cubic KZnF₃ (100) deposited on orthorhombic BaTiO₃ (100)
functional: r2SCAN+rVV10 with HSE06 band edges
Ev(KZnF₃) - Ev(BaTiO₃): -1.95 eV
Ec(KZnF₃) - Ec(BaTiO₃): 0.912 eV

Fm-3m CaO(100) on I4/mmm CaO2(001), fit 2
functional: r2SCAN+rVV10 with HSE06 band edges
Ev(CaO) - Ev(CaO₂): 1.24 eV
Ec(CaO) - Ec(CaO₂): 1.44 eV

rhombohedral CaMgC₂O₆ (101̄4) deposited on tetragonal CuBSe₂ (110)
functional: r2SCAN+rVV10 with HSE06 band edges
Ev(CaMgC₂O₆) - Ev(CuBSe₂): -3.49 eV
Ec(CaMgC₂O₆) - Ec(CuBSe₂): 1.36 eV

orthorhombic SrSnO₃ (001) deposited on orthorhombic MgB₇ (010)
functional: r2SCAN+rVV10 with HSE06 band edges
Ev(SrSnO₃) - Ev(MgB₇): -2.83 eV
Ec(SrSnO₃) - Ec(MgB₇): -1.41 eV

hexagonal GaN (112̄0) deposited on cubic ZnS (110), lattice match 2
functional: r2SCAN+rVV10 with HSE06 band edges
Ev(GaN) - Ev(ZnS): -0.564 eV
Ec(GaN) - Ec(ZnS): -0.768 eV

trigonal CaI₂ (0001) deposited on orthorhombic Sr₂PdO₃ (001)
functional: r2SCAN+rVV10 with HSE06 band edges
Ev(CaI₂) - Ev(Sr₂PdO₃): -2.94 eV
Ec(CaI₂) - Ec(Sr₂PdO₃): -0.693 eV

P42/mnm MgF2(100) on C2/c Y2SiO5(20-1), fit 2
functional: r2SCAN+rVV10 with HSE06 band edges
Ev(MgF₂) - Ev(Y₂SiO₅): -3.16 eV
Ec(MgF₂) - Ec(Y₂SiO₅): -0.0837 eV

tetragonal ZnSnP₂ (110) deposited on tetragonal AlInP₂ (100) [zincblende (110)]
functional: r2SCAN+rVV10 with HSE06 band edges
Ev(ZnSnP₂) - Ev(AlInP₂): 0.312 eV
Ec(ZnSnP₂) - Ec(AlInP₂): -0.158 eV